{"compound": "orthorhombic PbZrO₃", "system": "Mn substitutional on Zr (Mn_Zr)", "method": "r²SCAN, against HSE06's band edges", "donor ionization energy ΔE_D from the conduction band edge [eV]": 3.56, "acceptor charge transition level referenced to the VBM [eV]": 1.82, "ionization energy of the deepest defect level, measured from the nearer band edge [eV]": 1.82, "defect luminescence band maximum [eV]": 0.75, "classical barrier for nonradiative carrier capture [eV]": 0.11}
{"compound": "barium titanium oxide (Ba₄Ti₃O₁₀)", "space_group": "Fmm2", "system": "Zn in an interstitial position (Znᵢ)", "method": "r²SCAN, against HSE06's band edges", "remark": "with a trapped carrier that spread in a larger cell", "donor ionization energy ΔE_D from the conduction band edge [eV]": 0.34, "ionization energy of the deepest defect level, measured from the nearer band edge [eV]": 0.37}